Calculated properties

rev-vdW-DF2//r²SCAN+rVV10 run on Ru (0001), bare, inhibitor layer of (dimethylamino)dimethyl(3,3,3-trifluoropropyl)silane (bound by SiMe2(C2H4CF3)(NMe2) → SiC7H15NF3* + ½ H2), 1.57 nm² surface unit cell (remark: r2SCAN+rVV10 missed its lab check on layers' densities and losses) finished: saturation density of molecules, until sites are exhausted or further molecules bind over 1.3 eV more weakly than the first = 1.9 molecules per nm²
r²SCAN+rVV10 run on free-standing HfO2 slab (parent phase: antipolar orthorhombic Pbca, orientation: (011), cation layers: 7), 10.0 x 5.2 x 5.0 Å reference cell for hkl, uncovered surfaces (remark: not checked against measurements) finished: average bond length of 2-fold coordinated surface O = 2.00 angstrom, average Bader charge of surface O_2c = -1.26 e, average bond length of 3-fold coordinated surface O = 2.13 angstrom, average Bader charge of surface O_3c = -1.32 e